DFT results

crystal	space group	system	functional	work function [eV]
(100)-oriented ZrTiSi<sub>2</sub> surface	Pmn2<sub>1</sub>, orthorhombic	t<sub>film</sub> = 9.3 Å	DFT-PBE	3.67